An isolated sheet of InSiTe3 in P-31m (2 layers) was studied in r²SCAN+D4, where its calculated energy band gap equals 1.0 eV.